Computed values

NbCo2Mo (P4mm); DFT-PBEsol; product of resistivity and electron mean free path in the ab plane 5.789 10⁻¹⁶ Ω m²; c-axis resistivity scaling figure of merit (ρ0λ) 9.110 10⁻¹⁶ Ω m²
hexagonal MoP; DFT-PBEsol; product of resistivity and electron mean free path in the ab plane 12.46 10⁻¹⁶ Ω m²; c-axis resistivity scaling figure of merit (ρ0λ) 8.951 10⁻¹⁶ Ω m²
LaHg2 (P6/mmm, #191); DFT-PBEsol; product of resistivity and electron mean free path in the ab plane 16.29 10⁻¹⁶ Ω m²; c-axis resistivity scaling figure of merit (ρ0λ) 7.650 10⁻¹⁶ Ω m²
AgAuSn2 (P-3m1, #164); DFT-PBE; product of resistivity and electron mean free path in the ab plane 9.919 10⁻¹⁶ Ω m²; c-axis resistivity scaling figure of merit (ρ0λ) 14.63 10⁻¹⁶ Ω m²
Mo2Ni (P-3m1, #164), in the Ru2Ni lattice; DFT-PBEsol; product of resistivity and electron mean free path in the ab plane 4.309 10⁻¹⁶ Ω m²; c-axis resistivity scaling figure of merit (ρ0λ) 14.37 10⁻¹⁶ Ω m²
TiVC2 (P4/mmm, #123); DFT-PBE; product of resistivity and electron mean free path in the ab plane 10.31 10⁻¹⁶ Ω m²; c-axis resistivity scaling figure of merit (ρ0λ) 8.043 10⁻¹⁶ Ω m²
L10 AuCu (P4/mmm, #123); DFT-PBE; product of resistivity and electron mean free path in the ab plane 7.804 10⁻¹⁶ Ω m²; c-axis resistivity scaling figure of merit (ρ0λ) 9.042 10⁻¹⁶ Ω m²
AgCuAl2 (P3m1, #156); DFT-PBEsol; product of resistivity and electron mean free path in the ab plane 10.83 10⁻¹⁶ Ω m²; c-axis resistivity scaling figure of merit (ρ0λ) 11.37 10⁻¹⁶ Ω m²
Ca2N (R-3m); DFT-PBEsol; product of resistivity and electron mean free path in the ab plane 22.48 10⁻¹⁶ Ω m²; c-axis resistivity scaling figure of merit (ρ0λ) 293.5 10⁻¹⁶ Ω m²
MnCoNi (P3m1, #156); DFT-PBEsol (remark: doubtful); product of resistivity and electron mean free path in the ab plane 3.493 10⁻¹⁶ Ω m²; c-axis resistivity scaling figure of merit (ρ0λ) 6.604 10⁻¹⁶ Ω m²
Hf2Au (I4/mmm, #139), in the Hf2Cu lattice; DFT-PBEsol; product of resistivity and electron mean free path in the ab plane 18.43 10⁻¹⁶ Ω m²; c-axis resistivity scaling figure of merit (ρ0λ) 16.48 10⁻¹⁶ Ω m²